Computed values

r²SCAN run on HfPt4Zn3 (space group Pmma) finished: density = 15.78 g/cm³, energy above competing phases = 14 meV/atom, cohesive energy = 4.99 eV/atom, states at Fermi level = 0.22 per eV per atom
HSE06, on the structure from r2SCAN run on Sr3Fe2O5 (space group Immm) finished: electronic permittivity = 4.43
r²SCAN run on NaTlS2 (space group Pna2_1) finished: electronic permittivity by r2SCAN = 5.09
Boltzmann equation in r2SCAN run on chalcopyrite lithium aluminum ditelluride finished: share of the lattice thermal conductivity that is tunnelling between modes at 300 K by the Boltzmann equation in r2SCAN = 1.32 %, ratio of the best direction's lattice thermal conductivity to the worst's at 300 K by the Boltzmann equation in r2SCAN = 1.35, lattice thermal conductivity in its worst direction at 300 K by the Boltzmann equation in r2SCAN = 6.39 W/(m K), mean width of the phonons, as a share of their frequency, at 300 K by the Boltzmann equation in r2SCAN = 1.12 %, mean lattice thermal conductivity at 300 K by the Boltzmann equation in r2SCAN = 7.13 W/(m K), mean lattice thermal conductivity in r2SCAN at 300 K in grains of 20 nm = 1.75 W/(m K)
Boltzmann equation in r2SCAN, with Ag's mass set to 4 run on Ag2Ta4O11 (space group R-3c), temperature: 300, grain: 20, mass of: Ag, mass: 4.0 finished: mean lattice thermal conductivity in grains of 20 nm at 300 K by the Boltzmann equation in r2SCAN, with one element's mass changed = 1.49 W/(m K)
r²SCAN run on Sc6Zr2O (space group P-3m1) finished: bulk modulus = 76 GPa
r²SCAN run on Pd2InTe (space group P-6m2), (11-20) surface finished: work function = 4.72 eV
r²SCAN run on BaPdSi (space group P213) finished: resistivity at 300 K of a square wire 8 nm wide in r2SCAN, with any correction for spin-orbit coupling = 88.4 μΩ cm, Drude lifetime of the electrons at 300 K in r2SCAN, with any correction for spin-orbit coupling = 25.1 fs, phonon-limited resistivity at 77 K by Ziman's formula in r2SCAN, with any correction for spin-orbit coupling = 6.05 μΩ cm, plasma energy in r2SCAN, with any correction for spin-orbit coupling = 2.24 eV, rise of the phonon-limited resistivity with temperature at 300 K in r2SCAN, with any correction for spin-orbit coupling = 0.370 % per K, ratio of the highest to the lowest resistivity by direction in r2SCAN, with any correction for spin-orbit coupling = 1.00